MoOI4 adsorbed on Si-terminated tetragonal MoSi2(112) was studied in RPBE//rev-vdW-DF2 (remark: the same calculation in rev-vdW-DF2 missed its lab check on binding energies; the surface itself rearranges; some starts fell apart, so it may be short-lived), where its harmonic free energy of adsorption at 10 Pa and 200 °C equals -0.93 eV, its harmonic free energy of adsorption at 10 Pa and 300 °C equals -0.64 eV and its harmonic free energy of adsorption at 10 Pa and 400 °C equals -0.34 eV. MoF6 on the (111) surface of molybdenum was studied in r²SCAN+rVV10//rev-vdW-DF2 (remark: the same calculation in rev-vdW-DF2 missed its lab check on binding energies), where its harmonic free energy of adsorption at 10 Pa and 200 °C equals -3.05 eV, its harmonic free energy of adsorption at 10 Pa and 300 °C equals -2.85 eV and its harmonic free energy of adsorption at 10 Pa and 400 °C equals -2.65 eV. CH2CHCHCH2 adsorbed on Ru(0001) was studied in optB88-vdW//rev-vdW-DF2 (remark: the same calculation in rev-vdW-DF2 missed its lab check on binding energies), where its harmonic free energy of adsorption at 10 Pa and 200 °C equals -0.96 eV, its harmonic free energy of adsorption at 10 Pa and 300 °C equals -0.68 eV and its harmonic free energy of adsorption at 10 Pa and 400 °C equals -0.40 eV.